Simulation summary

When a-Si35Ge26S39 is calculated with r2SCAN (remark: a learned potential made the glass), the εs is 11.9.

We ran r2SCAN+rVV10 on a-Hf0.54Zr0.46O0.8N0.8 (remark: a learned potential made the glass) and found that its mass density ρm is 8.063 g cm⁻³, its E-modulus is 163 GPa, its cation coordination number (mean) is 6.03, its bond length (mean) is 2.157 Å and its energy of formation is -2.66 eV per atom.